Calculated properties

formula  space group  case  theory  remark  result
Pt$_6$Zn$_2$N  Fm$\bar{3}$m  -  HISS  -  density of electronic states g(E) within roughly 0.2 eV on either side of the Fermi level 0.446 states/eV per atom
Mg2RuH6  Fm-3m  -  PET-OMAD-S (machine-learned potential)  -  E$_f$ -0.4 eV per atom
D03 Fe$_3$Ga  -  -  HSE12s  -  net spin moment 2.3 μB per atom
NiAu$_2$Zn  Fm$\bar{3}$m  -  DFT-PBEsol  -  E$_f$ -0.1 eV per atom
Sc$_2$ZrIn  Pmmm  -  MS-B86bl  -  average v$_F$ 2.352 10⁵ m/s
IrCu$_3$Ag$_2$  P$\bar{3}$m1  -  DFT-PBEsol  -  elastic tensor component C$_{33}$ 273.1 GPa; elastic tensor component C$_{44}$ 48.91 GPa; isotropic Poisson ratio (VRH) 0.338; longitudinal wave velocity of the polycrystalline aggregate 4.625 km s⁻¹; transverse acoustic velocity v$_T$ in polycrystalline form 2.286 km s⁻¹; elastic Debye temperature θ$_D$ 319.5 K
TiNb$_2$Sb  Ama2  -  DFT-PBEsol  doubtful  λ 0.986; electronic mean free path ℓ at 300 K 1.268 nm
NbV$_2$C  Cmcm  -  AM05  -  density of electronic states g(E) within roughly 0.2 eV on either side of the Fermi level 0.517 states/eV per atom
In3Al2As5  R3m  at 2 GPa  DFT-r2SCAN  -  calculated lowest direct band-gap energy E$_{dir}$ 0.881 eV
Nb$_3$IrPd$_2$  P4/mmm  -  vdW-DF2  -  E$_f$ -0.4 eV per atom
SrAuCuGe$_2$  I$\bar{4}$m2  +2.25% biaxial strain in the (001) plane, other dimensions held  DFT-PBEsol  -  mean nearest-neighbor separation 2.736 Å; minimum distance from Sr to its nearest neighbors 3.391 Å; d$_{max}$ from Sr to its first coordination shell 3.410 Å
VCu  Pm$\bar{3}$m  on the lattice of VRu  HISS  without LO-TO splitting  top zone-centre optical mode 229 cm^-1
In$_2$AlGaN$_3$Sb  Pm  -  DFT-PBEsol  -  E$_f$ -0.1 eV per atom
Y$_6$CrIn$_2$N$_3$  C2/m  -  DFT-PBEsol  -  density 5.891 g/cc; mean nearest-neighbor separation 2.600 Å; a 5.980 Å; b-axis length 10.36 Å; lattice parameter c 8.051 Å; conventional unit cell angle β 104.4 deg
ZrMoSe3Te  P3m1  -  vdW-DF-cx  -  E$_f$ -0.8 eV per atom
BiSb3STe5  Pm  -  HISS  -  calculated lowest direct band-gap energy E$_{dir}$ 0.654 eV
TiCu2Ir  Pmm2  -  DFT-HSE06  doubtful: it includes the strain energy of another functional's geometry  E$_f$ -0.4 eV per atom
MgLuAlO$_4$  Imma  -1% uniaxial strain along [010]  DFT-r2SCAN  -  d$_{max}$ from Al to its first coordination shell 2.007 Å; mean transverse normal strain 0.258 %
Be4ZrTi  Immm  +0.5% biaxial strain in the (001) plane  DFT-PBEsol  -  calculated band gap E$_g$ 0.0 eV
HgHfPd  P4/nmm  on the lattice of MgHfPd  DFT-r2SCAN  -  density of electronic states g(E) within roughly 0.2 eV on either side of the Fermi level 0.461 states/eV per atom
Mg$_2$C (magnesium methanide)  Fm$\bar{3}$m  +2.25% biaxial strain in the (110) plane, other dimensions held  r2SCAN+D4  without LO-TO splitting  top zone-centre optical mode 406 cm^-1
C15 NbCo2  Fd-3m  +3% biaxial strain in the (001) plane  DFT-HSE06  without LO-TO splitting  top zone-centre optical mode 368 cm^-1
Y4Lu2WO12  P-1  -  DFT-r2SCAN  -  average high-frequency dielectric constant 4.264; long-wavelength index of refraction (isotropic average) 2.065
MgHgZnSe$_3$  P3m1  -  SCAN  -  mean atomic volume 26 Å³ per atom
Nb$_2$PdC  R$\bar{3}$m  -  DFT-HSE06  -  wavenumber of the lowest-lying optical phonon at the Brillouin zone centre (negative if imaginary) 79.80 cm^-1
Sc$_3$TiZn$_4$  P4/mmm  -  MACE-MPA-0 (machine-learned potential)  -  elastic tensor component C$_{44}$ 70.14 GPa; isotropic Poisson ratio (VRH) 0.249; longitudinal wave velocity of the polycrystalline aggregate 4.897 km s⁻¹; transverse acoustic velocity v$_T$ in polycrystalline form 2.830 km s⁻¹; elastic Debye temperature θ$_D$ 358.6 K
K4Pd2TeSe3  Cm  -  DFT-PBEsol  -  bulk elastic modulus 28 GPa
TiPt6Pd  P4/mmm  at 15 GPa  DFT-HSE06  without LO-TO splitting  top zone-centre optical mode 230 cm^-1
Cu$_2$HgSnSTe$_2$Se  Cm  -  MS-PBEl  -  density of electronic states g(E) within roughly 0.2 eV on either side of the Fermi level 0.094 states/eV per atom
LuTaS4  C2/c  -  DFT-r2SCAN  -  average distance from the Ta site to its 6 nearest neighbors 2.462 Å
CaLa2Te3  P-3m1  -  DFT-PBEsol  -  elastic tensor component C$_{33}$ 70.28 GPa; elastic tensor component C$_{44}$ 43.87 GPa; isotropic Poisson ratio (VRH) 0.294; longitudinal wave velocity of the polycrystalline aggregate 3.752 km s⁻¹; transverse acoustic velocity v$_T$ in polycrystalline form 2.028 km s⁻¹; elastic Debye temperature θ$_D$ 212.0 K
TiSeTe  F-43m  on the lattice of HfSeTe  TASK  -  calculated band gap E$_g$ 0.0 eV